Calculated properties

DFT (r2SCAN) run on Y4Rh3Ge (Pmm2) finished: real part of the dielectric function at 633 nm = -2.9, imaginary part of the dielectric constant at a wavelength of 633 nm = 23
DFT (r2SCAN) run on Ag5Pd6Nb (#65) finished: σ_abs/V for a small spherical nanoparticle in water at λ = 400–700 nm = 12 μm²/μm³, σ_abs/V for a small spherical nanoparticle in water at λ = 700–1350 nm = 3.7 μm²/μm³
DFT (r2SCAN) run on Sc3RuGa3Sn2 (P-62m) finished: density of states at the Fermi energy including spin-orbit interaction = 0.26 per eV per atom
DFT (r2SCAN) run on Au3MgSr3 (#12) finished: elastic constant C44 = 20.2 GPa, elastic constant C55 = 21.1 GPa, elastic constant C66 = 22.5 GPa, elastic constant C15 = -2.2 GPa, elastic constant C25 = 0.4 GPa, elastic constant C35 = -2.0 GPa